DFT results

Crystal, Symmetry, System, Theory, Remark, Result
ordered Hf0.25Ti0.75Si, Pmc2_1, -, r²SCAN, -, density of states within about 0.4 eV of the Fermi energy 0.353 states/eV per atom; energy relative to the ordered Pm structure 6.520 meV atom⁻¹
ordered NbS0.75Se1.25, P3m1, (0001) in-plane biaxial strain of -1.5%, PBE+D3(BJ), "doubtful: the average over energy may be far from the value at the Fermi level itself, and can even change the other way", density of states within about 0.4 eV of the Fermi energy 0.689 states/eV per atom